DFT results

- Sc₂Zn₃Ge₃ (Pmmm): r2SCAN occupation n_4p per Ge atom 3.2, DOS-weighted average of E − E_F over occupied Ge 4p states -3.61 eV
- Mg2Ni3Si5 (Cmc21): r2SCAN CIELAB lightness L* 77, a* 1, color parameter b* -3, C* value in CIELAB color space 3
- NiSBr (Pmmn): r²SCAN+rVV10 mean Bader basin volume V_Bader of Ni 9.6 Å³, mean Bader basin volume V_Bader of S 20.0 Å³, mean Bader basin volume V_Bader of Br 30.0 Å³
- CaLaCu₂Ga₂ (P-3m1): r2SCAN occupation n_4s per Ga atom 1.4, DOS-weighted average of E − E_F over occupied Ga 4s states -6.19 eV, occupation n_4p per Ga atom 2.7, DOS-weighted average of E − E_F over occupied Ga 4p states -1.77 eV
- LuCrOS2 (C2/m): r2SCAN electron effective mass m* 1.40 m₀
- Pd₉AuZn₂ (P4/mmm): r2SCAN volume 14.8 Å^3/atom
- Y₃AsS₆ (Cmc2₁): r²SCAN shifted to the HSE06 gap static index of refraction (electronic only) 2.56, ε_∞ 6.58, refractive index at a wavelength of 589 nm 2.80, optical birefringence (λ → ∞) 0.076, Δn(589 nm) 0.190, photon energy at which the direct absorption coefficient reaches 1 μm⁻¹ 2.61 eV
- TiNiPdIn (F-43m): r2SCAN reflectance dip wavelength 560 nm, R at the reflectance dip 46 %
- Y₃In₃HfTe₈ (R-3m): r²SCAN+rVV10 (remark: metallic, and in good metals electrons carry most of the heat) B/G ratio 1.27, longitudinal sound velocity v_L 3.11 km s⁻¹, transverse sound velocity 1.93 km s⁻¹, Debye velocity 2.12 km s⁻¹, T_D 195 K, theoretical minimum κ_L 0.37 W/(m·K)
- ScInCrCl₆ (C2): r²SCAN+U+rVV10 volume 27.6 Å^3/atom
- Y₂NiRh₃ (P6₃/mmc): r2SCAN volume 17.1 Å^3/atom
- Y₂NS (R3m): r2SCAN J_s 0.11 T, spin polarization at E_F -2 %
- Ba₆Ca₂RuIr₃O₁₈ (Cm): HSE06 calculated min. direct gap 0.43 eV
- C₁₁H₁₃N₅O₄S (P-1): r²SCAN+rVV10 shifted to the HSE06 gap static index of refraction (electronic only) 1.76, ε_∞ 3.11, refractive index at a wavelength of 589 nm 1.81, optical birefringence (λ → ∞) 0.326, Δn(589 nm) 0.383, Abbe number 20
- LiTl₂YbCl₆ (P2₁/c): r²SCAN+rVV10 mean Bader basin volume V_Bader of Li 3.6 Å³, mean Bader basin volume V_Bader of Tl 30.4 Å³, mean Bader basin volume V_Bader of Yb 13.4 Å³, mean Bader basin volume V_Bader of Cl 29.7 Å³
- MgPt3B (R-3m): r2SCAN mean atoms-in-molecules (AIM) charge on Mg 1.63 e, mean atoms-in-molecules (AIM) charge on Pt -0.70 e, mean atoms-in-molecules (AIM) charge on B 0.48 e
- CaRh₆Sb₃As (P-6m2): r2SCAN CIELAB lightness L* 77, a* -3, color parameter b* 2, C* value in CIELAB color space 3
- Y₂InC (P6₃/mmc): r2SCAN ΔH_f -0.53 eV/atom
- LiMnFeO₄ (Imma): HSE06 calculated min. direct gap 3.14 eV
- C12H8O4 (C2/c): r²SCAN+rVV10 m_e* (DOS) 4.0 m₀, effective density of states for electrons at room temperature 2e+20 per cm³, energy separation between the two lowest conduction bands 0.03 eV, m_h* 1.5 m₀, hole density-of-states effective mass 2.7 m₀, valence band effective density of states N_v at room temperature 1.1e+20 per cm³
- RhAgZn₂ (P4/mmm): r2SCAN Im ε_inter at ħω = 3 eV 7.1, Im ε_inter at ħω = 5 eV 6.2
- Tl₂MnBr₄Cl (P4/mmm): r²SCAN+U+rVV10 mean Bader basin volume V_Bader of Tl 31.9 Å³, mean Bader basin volume V_Bader of Mn 10.1 Å³, mean Bader basin volume V_Bader of Br 34.8 Å³, mean Bader basin volume V_Bader of Cl 25.4 Å³
- LaPd₂AsP (P4/nmm): r2SCAN reflectivity (450 nm) 45 %, reflectivity (550 nm) 44 %, reflectivity (633 nm) 40 %, reflectivity (650 nm) 41 %
- RbTlZrBr₆ (P-31c): r²SCAN+rVV10 occupation n_4p per Br atom 5.4, centroid of the occupied Br 4p PDOS (E_VBM = 0) -1.46 eV